[LC-ωPBE-D3(BJ)/SMD//B3LYP-D4] Si-N hydrolysis step in acidic wet etching of SiCN (modeled by the Si(NH2)3-N(CH3)SiH3 cluster) with aqueous H3O⁺, 3 additional explicit water molecules, 1 M etchant, associative mechanism (remark: this method missed its lab check): G_rel of the 3rd intermediate (adduct, T = 25 °C, zero at isolated reactants) = -80.2 kJ/mol, Gibbs energy of the fourth transition state relative to the separated reactants (Si-O forms and 2 H transfers, 25 °C) = -15.9 kJ/mol, ΔG of adduct intermediate IM4 with respect to the separate reactants at 25 °C = -94.5 kJ/mol, G_rel of the 5th intermediate (adduct, T = 25 °C, referenced to separated reactants) = -66.1 kJ/mol, Gibbs energy of the sixth transition state relative to the separated reactants (H transfer, 25 °C) = -63.9 kJ/mol, free energy of the sixth intermediate, an adduct, with respect to the isolated reactants at 25 °C = -69.1 kJ/mol
[ωB97M-V/C-PCM//B3LYP-D4] the aqueous cleavage of the Si-O bond of SiF3-OSi(OH)3 (a cluster model of SiO2) by water (helped by NH3), 3 further explicit waters, etchant at 1 mol/L, associative path (remark: this method missed its lab check): G_rel of the 3rd intermediate (adduct, T = 25 °C, zero at isolated reactants) = -20.6 kJ/mol, Gibbs free energy of the fourth transition state (3 H transfers) relative to the separated reactants at 25 °C = 26.3 kJ/mol, ΔG of adduct intermediate IM4 with respect to the separate reactants at 25 °C = 8.1 kJ/mol, Gibbs energy change from the separated reactants to the fifth transition state (Si–O bond rupture) at 25 °C = 15.9 kJ/mol, free energy of the product complex with respect to the isolated reactants at 25 °C = -34.3 kJ/mol
[r2SCAN-D4/SMD//B3LYP-D4] acidic hydrolysis of Si(NHSiH3)2(OH)-OSiH3 (a SiON cluster model) at the Si-O bond by H3O⁺ in aqueous solution, 3 additional explicit water molecules, 1 M etchant, associative mechanism (remark: this method missed its lab check): G_rel of the 3rd intermediate (adduct, T = 25 °C, zero at isolated reactants) = 29.3 kJ/mol, Gibbs free energy of the fourth transition state (2 H transfers) relative to the separated reactants at 25 °C = 49.1 kJ/mol, ΔG of adduct intermediate IM4 with respect to the separate reactants at 25 °C = 45.9 kJ/mol, Gibbs energy change from the separated reactants to the fifth transition state (Si–O bond rupture) at 25 °C = 58.6 kJ/mol, free energy of the product complex with respect to the isolated reactants at 25 °C = 10.3 kJ/mol
[LC-ωPBE-D3(BJ)/SMD//B3LYP-D4] Si–N bond cleavage in Si(NH2)3-NHCH3 (a cluster model of SiCN) by H3PO4 in aqueous solution, 3 additional explicit water molecules, 1 M etchant, associative mechanism (remark: this method missed its lab check): G_rel of the 3rd intermediate (adduct, T = 25 °C, zero at isolated reactants) = -97.8 kJ/mol, Gibbs free energy of the fourth transition state (Si-N bond cleavage) relative to the separated reactants at 25 °C = -50.7 kJ/mol, free energy of the product complex with respect to the isolated reactants at 25 °C = -154.7 kJ/mol
[r2SCAN-D4/SMD//B3LYP-D4] breaking of the Si-N bond by HF2⁻(aq) in SiN_x modeled as the cluster Si(NH2)3-NHSi(OH)3, 3 additional explicit water molecules, 1 M etchant, associative mechanism (remark: this method missed its lab check): G_rel of the 3rd intermediate (adduct, T = 25 °C, zero at isolated reactants) = -15.0 kJ/mol, Gibbs free energy of the fourth transition state (Si-N bond cleavage) relative to the separated reactants at 25 °C = -9.0 kJ/mol, free energy of the product complex with respect to the isolated reactants at 25 °C = -67.4 kJ/mol
[r2SCAN-D4/SMD//B3LYP-D4] Si(NH2)3–N(CH3)2 + H2O (aqueous Si–N cleavage assisted by H3PO4, SiCN cluster model), 3 additional explicit water molecules, 1 M etchant, associative mechanism (remark: this method missed its lab check): G_rel of the 3rd intermediate (adduct, T = 25 °C, zero at isolated reactants) = -105.0 kJ/mol, Gibbs free energy of the fourth transition state (Si-O bond cleavage) relative to the separated reactants at 25 °C = -50.4 kJ/mol, ΔG of adduct intermediate IM4 with respect to the separate reactants at 25 °C = -99.6 kJ/mol, relative Gibbs energy of TS5 (H transfer, 25 °C, separated reactants = 0) = -93.0 kJ/mol, G_rel of the 5th intermediate (adduct, T = 25 °C, referenced to separated reactants) = -95.3 kJ/mol, G(TS6, Si-N breaking) − G(separated reactants) at 25 °C = -64.6 kJ/mol
[PBE0-D3(BJ)/SMD//B3LYP-D4] In–O bond cleavage in the In silicate cluster model [In(OH)3-OSi(OH)3]⁻ by HF2⁻ in aqueous solution, explicit solvation by 3 further H2O, 1 mol dm⁻³ etchant, mechanism in which the metal first coordinates the new ligand (remark: this method missed its lab check; continuum solvation is poor at so high a charge; includes the metal's uptake of water; the metal may hold too few waters; forms with a further bridge, which can be much lower, were left out): Gibbs free energy of the third intermediate (bond intact, new non-water ligand on the metal) relative to the separated reactants at 25 °C = -0.4 kJ/mol, Gibbs free energy of the fourth transition state (In-O bond cleavage) relative to the separated reactants at 25 °C = 3.8 kJ/mol, free energy of the product complex with respect to the isolated reactants at 25 °C = -13.4 kJ/mol
[PBE0-D3(BJ)/SMD//B3LYP-D4] combined attack of HF(aq) and H3O⁺(aq) that cleaves the Si–N bond in silicon nitride modeled as the cluster Si(NH2)2(OH)-N(SiH3)2, 3 extra explicit H2O, [preassociated etchant] = 1 M, associative mechanism (remark: this method missed its lab check): G_rel of the 3rd intermediate (adduct, T = 25 °C, zero at isolated reactants) = -90.5 kJ/mol, ΔG of adduct intermediate IM4 with respect to the separate reactants at 25 °C = -83.4 kJ/mol, Gibbs energy at 25 °C of transition state 5 (2 hydrogen transfers) with respect to the infinitely separated reactants = -54.6 kJ/mol, G_rel of the 5th intermediate (adduct, T = 25 °C, referenced to separated reactants) = -92.7 kJ/mol, G(TS6, Si-N breaking) − G(separated reactants) at 25 °C = -75.8 kJ/mol, free energy of the product complex with respect to the isolated reactants at 25 °C = -132.7 kJ/mol
[ωB97M-V/SMD//B3LYP-D4] aqueous cleavage of the Sn-O bond of Sn(OH)3-OGa(OH)2(H2O) (a cluster model of an oxide of In, Ga, Zn or Sn, such as IGZO or ITO) by H2O2 (keeping its O-O bond), explicit solvation by 3 further H2O, 1 mol dm⁻³ etchant, mechanism in which the metal first coordinates the new ligand (remark: this method missed its lab check; includes the metal's uptake of water; the metal may hold too few waters; forms with a further bridge, which can be much lower, were left out): Gibbs free energy of the third intermediate (bond intact, new non-water ligand on the metal) relative to the separated reactants at 25 °C = -15.5 kJ/mol, Gibbs free energy of the fourth transition state (Sn-O bond cleavage) relative to the separated reactants at 25 °C = -12.6 kJ/mol, free energy of the product complex with respect to the isolated reactants at 25 °C = -17.4 kJ/mol
[PBE0-D3(BJ)/SMD//B3LYP-D4] the aqueous cleavage of the Si-Sn bond of Si(OH)3-SnH3 (a cluster model of SiGeSn) by water, 3 further explicit waters, in pure water, associative path (remark: this method missed its lab check): Gibbs free energy of intermediate 3 (bond cleaved, new group on the central atom) relative to the separated reactants at 25 °C = 47.1 kJ/mol, G(TS4) − G(separated reactants) for Si–O cleavage with H transfer at 25 °C = 57.1 kJ/mol, Gibbs energy of the fourth intermediate relative to the separated reactants (with the bond broken and a new group on the center, 25 °C) = 5.2 kJ/mol, relative Gibbs energy of TS5 (H transfer, 25 °C, separated reactants = 0) = 17.4 kJ/mol, free energy of the product complex with respect to the isolated reactants at 25 °C = -66.6 kJ/mol
[PBE0-D3(BJ)/SMD//B3LYP-D4] reaction Si(OH)F2-OH + F⁻ (Si–O cleavage, aq), 3 additional explicit water molecules, 1 M etchant, associative mechanism (remark: this method missed its lab check): G_rel of the 3rd intermediate (adduct, T = 25 °C, zero at isolated reactants) = 30.3 kJ/mol, Gibbs free energy of the fourth transition state (Si-O bond cleavage) relative to the separated reactants at 25 °C = 33.2 kJ/mol
[ωB97M-V/SMD//B3LYP-D4] wet-etch step in which aqueous HF2⁻ breaks the Ti-O bond of the TiO2 cluster model TiF3-OTi(OH)3, explicit solvation by 3 further H2O, 1 mol dm⁻³ etchant, mechanism in which the metal first coordinates the new ligand (remark: this method missed its lab check; includes the metal's uptake of water; the metal may hold too few waters; forms with a further bridge, which can be much lower, were left out): Gibbs free energy of the third intermediate (bond intact, new non-water ligand on the metal) relative to the separated reactants at 25 °C = -78.4 kJ/mol, Gibbs free energy of the fourth transition state (Ti-O bond cleavage) relative to the separated reactants at 25 °C = -34.0 kJ/mol, free energy of the product complex with respect to the isolated reactants at 25 °C = -74.4 kJ/mol
[ωB97M-V/C-PCM//B3LYP-D4] reaction Si(OH)F2-SiH3 + HF2⁻ (Si-Si cleavage, aqueous, Si cluster model), 3 additional explicit water molecules, 1 M etchant, associative mechanism (remark: this method missed its lab check): Gibbs free energy of intermediate 3 (bond cleaved, new group on the central atom) relative to the separated reactants at 25 °C = 31.1 kJ/mol, Gibbs energy of the fourth intermediate relative to the separated reactants (with the bond broken and a new group on the center, 25 °C) = 36.2 kJ/mol, free energy of the product complex with respect to the isolated reactants at 25 °C = -136.3 kJ/mol
[ωB97M-V/SMD//B3LYP-D4] breaking of the Si-N bond by NH2O⁻(aq) in SiN_x modeled as the cluster Si(NH2)2F-NHSiH3, 3 additional explicit water molecules, 1 M etchant, associative mechanism (remark: this method missed its lab check): G_rel of the 3rd intermediate (adduct, T = 25 °C, zero at isolated reactants) = 0.3 kJ/mol, ΔG(isolated reactants → H-transfer TS4) at 25 °C = 27.9 kJ/mol, ΔG of adduct intermediate IM4 with respect to the separate reactants at 25 °C = 26.9 kJ/mol, free energy of the product complex with respect to the isolated reactants at 25 °C = -39.9 kJ/mol
[PBE0-D3(BJ)/SMD//B3LYP-D4] aqueous-phase HF2⁻ attack cleaving the Si–O linkage of a SiF3-OAs(OH)2 cluster representing arsenic-doped oxide, 3 additional explicit water molecules, 1 M etchant, associative mechanism (remark: this method missed its lab check): G_rel of the 3rd intermediate (adduct, T = 25 °C, zero at isolated reactants) = -19.4 kJ/mol, Gibbs energy of the fourth transition state relative to the separated reactants (Si-F forms and H transfer, 25 °C) = 7.9 kJ/mol, ΔG of adduct intermediate IM4 with respect to the separate reactants at 25 °C = -16.2 kJ/mol, G_rel of the 5th intermediate (adduct, T = 25 °C, referenced to separated reactants) = -34.2 kJ/mol, G(TS6, Si-O breaking) − G(separated reactants) at 25 °C = -15.2 kJ/mol, free energy of the product complex with respect to the isolated reactants at 25 °C = -42.8 kJ/mol
[ωB97M-V/C-PCM//B3LYP-D4] NH3-aided reaction of Si(NHSiH3)2(OH)-NHSiH3 (SiN cluster model) with liquid water to break the Si-N bond, 3 additional explicit water molecules, 1 M etchant, associative mechanism (remark: this method missed its lab check): G_rel of the 3rd intermediate (adduct, T = 25 °C, zero at isolated reactants) = 41.8 kJ/mol, free energy of the product complex with respect to the isolated reactants at 25 °C = -7.3 kJ/mol
[PBE0-D3(BJ)/SMD//B3LYP-D4] the aqueous cleavage of the Sn-O bond of Sn(OH)3-OSn(OH)3 (a cluster model of SnO2) by HF2⁻, 1 further explicit water, etchant at 1 mol/L, a path on which the metal first binds the new group (remark: this method missed its lab check; includes the metal's uptake of water; the metal may hold too few waters; with so few waters the separated reactants lie too high, so the etchant seems too reactive; forms with a further bridge, which can be much lower, were left out): Gibbs free energy of the third intermediate (bond intact, new non-water ligand on the metal) relative to the separated reactants at 25 °C = -101.2 kJ/mol, Gibbs free energy of the fourth transition state (Sn-O bond cleavage) relative to the separated reactants at 25 °C = -58.1 kJ/mol, free energy of the product complex with respect to the isolated reactants at 25 °C = -64.7 kJ/mol
[LC-ωPBE-D3(BJ)/SMD//B3LYP-D4] Zr–O bond cleavage in Zr(OH)3-OZr(OH)3 (a cluster model of ZrO2) by H3PO4 in aqueous solution, explicit solvation by 3 further H2O, 1 mol dm⁻³ etchant, mechanism in which the metal first coordinates the new ligand (remark: this method missed its lab check; includes the metal's uptake of water; the metal may hold too few waters; forms with a further bridge, which can be much lower, were left out): Gibbs free energy of the third intermediate (bond intact, new non-water ligand on the metal) relative to the separated reactants at 25 °C = -104.3 kJ/mol, Gibbs energy of the fourth intermediate relative to the separated reactants (with the bond whole and a new group other than water on the metal, 25 °C) = -123.6 kJ/mol, Gibbs energy change from the separated reactants to the fifth transition state (Zr–O bond rupture) at 25 °C = -55.0 kJ/mol, free energy of the product complex with respect to the isolated reactants at 25 °C = -92.3 kJ/mol
[LC-ωPBE-D3(BJ)/SMD//B3LYP-D4] breaking of the Si-N bond by HF2⁻(aq) in SiN_x modeled as the cluster Si(OH)3-NHSiF3, 3 additional explicit water molecules, 1 M etchant, associative mechanism (remark: this method missed its lab check): G_rel of the 3rd intermediate (adduct, T = 25 °C, zero at isolated reactants) = 22.2 kJ/mol, Gibbs free energy of the fourth transition state (Si-N bond cleavage) relative to the separated reactants at 25 °C = 25.4 kJ/mol, free energy of the product complex with respect to the isolated reactants at 25 °C = -11.1 kJ/mol
[PBE0-D3(BJ)/SMD//B3LYP-D4] hydrolysis of the Si–N bond in the SiCN cluster model Si(NH2)3-N(CH3)SiH3 by H2O in aqueous solution, pure water, 3 explicit water molecules added, via the associative pathway (remark: this method missed its lab check): G_rel of the 3rd intermediate (adduct, T = 25 °C, zero at isolated reactants) = 54.3 kJ/mol, Gibbs free energy of the fourth transition state (Si-N bond cleavage) relative to the separated reactants at 25 °C = 66.3 kJ/mol, free energy of the product complex with respect to the isolated reactants at 25 °C = -50.4 kJ/mol
[ωB97M-V/SMD//B3LYP-D4] the aqueous cleavage of the Si-N bond of SiF2-NH in the ring SiF2NH(SiH2NH)2 (a cluster model of silicon nitride) by HF, 3 further explicit waters, etchant at 1 mol/L, associative path (remark: this method missed its lab check): G_rel of the 3rd intermediate (adduct, T = 25 °C, zero at isolated reactants) = -9.3 kJ/mol, Gibbs free energy of the fourth transition state (Si-N bond cleavage) relative to the separated reactants at 25 °C = 0.1 kJ/mol, free energy of the product complex with respect to the isolated reactants at 25 °C = -64.9 kJ/mol
[PBE0-D3(BJ)/SMD//B3LYP-D4] aqueous cleavage of the Si-O bond of Si-OH at a corner of the cage Si4O6, whose other corners bear H (a cluster model of SiO2) by F⁻, 3 additional explicit water molecules, 1 M etchant, associative mechanism (remark: this method missed its lab check): G_rel of the 3rd intermediate (adduct, T = 25 °C, zero at isolated reactants) = 20.5 kJ/mol, Gibbs free energy of the fourth transition state (Si-O bond cleavage) relative to the separated reactants at 25 °C = 27.0 kJ/mol
[PBE0-D3(BJ)/SMD//B3LYP-D4] the aqueous cleavage of the Si-N bond of Si(NH2)2F-NHSiH3 (a cluster model of silicon nitride) by acid hydrolysis with H3O⁺, 2 further explicit waters, etchant at 1 mol/L, associative path (remark: this method missed its lab check): G_rel of the 3rd intermediate (adduct, T = 25 °C, zero at isolated reactants) = -56.2 kJ/mol, Gibbs free energy of the fourth transition state (2 H transfers) relative to the separated reactants at 25 °C = -40.9 kJ/mol, ΔG of adduct intermediate IM4 with respect to the separate reactants at 25 °C = -101.6 kJ/mol, Gibbs energy change from the separated reactants to the fifth transition state (Si–N bond rupture) at 25 °C = -82.4 kJ/mol, free energy of the product complex with respect to the isolated reactants at 25 °C = -118.2 kJ/mol
[ωB97M-V/C-PCM//B3LYP-D4] the aqueous cleavage of the Ta-O bond of TaO(OH)2-OTaO(OH)2 (a cluster model of Ta2O5) by HF2⁻ with NH4⁺, 3 further explicit waters, etchant at 1 mol/L, its parts already together, a path on which the metal first binds the new group (remark: this method missed its lab check; includes the metal's uptake of water; the metal may hold too few waters; forms with a further bridge, which can be much lower, were left out): Gibbs free energy of the third intermediate (bond intact, new non-water ligand on the metal) relative to the separated reactants at 25 °C = -170.1 kJ/mol, free energy of the product complex with respect to the isolated reactants at 25 °C = -130.0 kJ/mol